Relaxed structures from a DFT study of the reaction SnH3* + H* → SnH2* + H2(g) (elimination from an adsorbed fragment; the group's H leaves with the other site's H) at two bonded surface atoms (Ge-SnH3 and Ge-H) on otherwise H-covered Ge(110)

They can include metastable forms and reference structures, such as a clean host or a free molecule. Learned potentials proposed many of the starting structures, and made any amorphous part.

A slab (Ge60H24Sn), relaxed in r2SCAN+rVV10 with the first 24 atoms held:
85
Lattice="12.0007 0 0 0 11.3144 0 0 0 25" pbc="T T F"
H 0 0.889 6
H 4 0.889 6
H 8.001 0.889 6
H 2 3.354 6
H 6 3.354 6
H 10.001 3.354 6
H 0 6.546 6
H 4 6.546 6
H 8.001 6.546 6
H 2 9.011 6
H 6 9.011 6
H 10.001 9.011 6
Ge 0 0 7.257
Ge 4 0 7.257
Ge 8.001 0 7.257
Ge 2 4.243 7.257
Ge 6 4.243 7.257
Ge 10.001 4.243 7.257
Ge 0 5.657 7.257
Ge 4 5.657 7.257
Ge 8.001 5.657 7.257
Ge 2 9.9 7.257
Ge 6 9.9 7.257
Ge 10.001 9.9 7.257
Ge 0.006 1.417 9.235
Ge 3.995 1.422 9.233
Ge 8.006 1.421 9.233
Ge 1.997 2.833 9.247
Ge 6.001 2.824 9.235
Ge 10.006 2.827 9.236
Ge 3.999 7.071 9.234
Ge 8.006 7.074 9.235
Ge 11.999 7.061 9.244
Ge 1.995 8.481 9.233
Ge 6.001 8.478 9.225
Ge 10.009 8.489 9.241
Ge 0.015 0.031 11.244
Ge 3.985 0.021 11.234
Ge 8.016 0.001 11.227
Ge 6 4.233 11.228
Ge 9.998 4.224 11.235
Ge 0.003 5.645 11.237
Ge 3.986 5.634 11.207
Ge 8.005 5.645 11.216
Ge 1.998 9.906 11.216
Ge 5.996 9.934 11.186
Ge 10.023 9.91 11.236
Ge 1.994 4.217 11.269
Ge 5.997 8.44 13.119
Ge 7.991 1.397 13.235
Ge 0.045 1.474 13.233
Ge 3.953 1.462 13.216
Ge 5.994 2.814 13.226
Ge 10.005 2.823 13.248
Ge 0.011 7.026 13.249
Ge 3.985 7.061 13.185
Ge 8.021 7.065 13.197
Ge 1.984 8.474 13.191
Ge 10.026 8.465 13.208
Ge 2.011 2.971 13.391
Ge 5.935 9.937 15.021
Ge 11.972 0.011 15.175
Ge 6.011 4.287 15.165
Ge 10.058 4.286 15.194
Ge 0.124 5.597 15.231
Ge 3.949 5.619 15.168
Ge 8.035 5.636 15.164
Ge 1.945 9.909 15.157
Ge 10.015 9.88 15.189
Ge 8.002 11.241 15.221
Ge 3.933 11.308 15.175
Ge 2.02 4.048 15.686
H 5.743 8.784 16.283
H 5.999 3.407 16.433
H 9.977 3.382 16.443
H 8.02 6.56 16.4
H 11.936 6.575 16.418
H 1.931 9.031 16.42
H 4.026 0.82 16.47
H 7.921 0.79 16.494
H 11.988 0.854 16.464
H 10.04 9.001 16.453
Sn 4.715 7.315 17.059
H 3.692 8.337 17.989
H 5.991 6.832 18.11

A slab (Ge60H24Sn), relaxed in r2SCAN+rVV10 with the first 24 atoms held:
85
Lattice="12.0007 0 0 0 11.3144 0 0 0 25" pbc="T T F"
H 0 0.889 6
H 4 0.889 6
H 8.001 0.889 6
H 2 3.354 6
H 6 3.354 6
H 10.001 3.354 6
H 0 6.546 6
H 4 6.546 6
H 8.001 6.546 6
H 2 9.011 6
H 6 9.011 6
H 10.001 9.011 6
Ge 0 0 7.257
Ge 4 0 7.257
Ge 8.001 0 7.257
Ge 2 4.243 7.257
Ge 6 4.243 7.257
Ge 10.001 4.243 7.257
Ge 0 5.657 7.257
Ge 4 5.657 7.257
Ge 8.001 5.657 7.257
Ge 2 9.9 7.257
Ge 6 9.9 7.257
Ge 10.001 9.9 7.257
Ge 0.004 1.418 9.235
Ge 3.994 1.422 9.232
Ge 8.005 1.42 9.236
Ge 1.997 2.835 9.249
Ge 6 2.825 9.235
Ge 10.005 2.828 9.237
Ge 3.997 7.07 9.234
Ge 8.005 7.075 9.236
Ge 11.997 7.063 9.243
Ge 1.996 8.483 9.234
Ge 5.998 8.479 9.226
Ge 10.008 8.491 9.242
Ge 0.015 0.033 11.246
Ge 3.984 0.022 11.234
Ge 8.014 0.001 11.231
Ge 6 4.233 11.23
Ge 9.997 4.226 11.239
Ge 0.002 5.648 11.238
Ge 3.985 5.634 11.21
Ge 8.003 5.647 11.215
Ge 1.995 9.907 11.218
Ge 5.995 9.934 11.189
Ge 10.022 9.911 11.237
Ge 1.992 4.218 11.269
Ge 5.996 8.44 13.123
Ge 7.99 1.397 13.24
Ge 0.043 1.473 13.234
Ge 3.954 1.464 13.216
Ge 5.995 2.817 13.23
Ge 3.984 7.06 13.188
Ge 8.021 7.066 13.199
Ge 1.984 8.474 13.192
Ge 10.024 8.469 13.211
Ge 10.004 2.825 13.253
Ge 0.009 7.028 13.25
Ge 2.009 2.973 13.392
Ge 5.933 9.94 15.021
Ge 11.975 0.013 15.179
Ge 6.011 4.289 15.17
Ge 10.059 4.288 15.2
Ge 0.125 5.599 15.232
Ge 3.947 5.617 15.173
Ge 8.036 5.638 15.167
Ge 1.946 9.909 15.159
Ge 10.017 9.881 15.194
Ge 8.003 11.24 15.229
Ge 3.931 11.312 15.175
Ge 2.02 4.046 15.689
H 5.72 8.774 16.28
H 6.002 3.407 16.437
H 9.981 3.381 16.446
H 8.019 6.562 16.403
H 11.938 6.577 16.419
H 1.936 9.029 16.421
H 4.026 0.828 16.467
H 7.922 0.791 16.499
H 11.992 0.861 16.464
H 10.045 9.002 16.458
Sn 4.711 7.309 17.064
H 3.672 8.302 18.007
H 5.985 6.815 18.113

A slab (Ge60H24Sn), relaxed in r2SCAN+rVV10 with the first 24 atoms held:
85
Lattice="12.0007 0 0 0 11.3144 0 0 0 25" pbc="T T F"
H 0 0.889 6
H 4 0.889 6
H 8.001 0.889 6
H 2 3.354 6
H 6 3.354 6
H 10.001 3.354 6
H 0 6.546 6
H 4 6.546 6
H 8.001 6.546 6
H 2 9.011 6
H 6 9.011 6
H 10.001 9.011 6
Ge 0 0 7.257
Ge 4 0 7.257
Ge 8.001 0 7.257
Ge 2 4.243 7.257
Ge 6 4.243 7.257
Ge 10.001 4.243 7.257
Ge 0 5.657 7.257
Ge 4 5.657 7.257
Ge 8.001 5.657 7.257
Ge 2 9.9 7.257
Ge 6 9.9 7.257
Ge 10.001 9.9 7.257
Ge 0 1.421 9.234
Ge 4 1.422 9.232
Ge 8.001 1.416 9.236
Ge 1.999 2.832 9.246
Ge 6.004 2.828 9.241
Ge 10 2.828 9.237
Ge 4.002 7.071 9.231
Ge 8.004 7.067 9.242
Ge 11.996 7.071 9.238
Ge 2 8.479 9.225
Ge 6.002 8.484 9.236
Ge 9.998 8.49 9.241
Ge 4.006 0.023 11.234
Ge 7.991 0.019 11.242
Ge 11.992 0.013 11.233
Ge 6.002 4.238 11.239
Ge 10.018 4.226 11.239
Ge 3.994 5.636 11.204
Ge 8.01 5.644 11.232
Ge 0.009 5.65 11.222
Ge 1.998 9.932 11.188
Ge 5.997 9.907 11.223
Ge 9.995 9.909 11.236
Ge 1.994 4.216 11.264
Ge 1.99 8.44 13.121
Ge 0.045 1.415 13.238
Ge 3.967 1.463 13.217
Ge 7.993 1.454 13.231
Ge 11.994 7.024 13.236
Ge 3.997 7.057 13.183
Ge 8.007 7.07 13.215
Ge 6.002 8.471 13.199
Ge 10.015 8.47 13.211
Ge 10.015 2.825 13.254
Ge 5.979 2.877 13.277
Ge 1.99 2.912 13.352
Ge 2.064 9.94 15.026
Ge 3.784 5.574 15.124
Ge 8.031 0.002 15.179
Ge 10.017 4.29 15.202
Ge 5.946 4.374 15.245
Ge 0.098 5.57 15.2
Ge 8.008 5.672 15.204
Ge 6.051 9.912 15.159
Ge 9.997 9.881 15.194
Ge 0.001 11.253 15.227
Ge 4.067 11.313 15.175
Ge 1.951 3.955 15.619
H 2.278 8.789 16.294
H 9.981 3.382 16.449
H 8.039 6.598 16.436
H 11.963 6.554 16.391
H 6.065 9.039 16.426
H 0.075 0.796 16.502
H 3.98 0.83 16.467
H 8.009 0.859 16.459
H 5.935 3.467 16.493
H 9.96 9.001 16.457
Sn 3.276 7.312 17.071
H 4.363 8.287 17.984
H 2.01 6.87 18.151
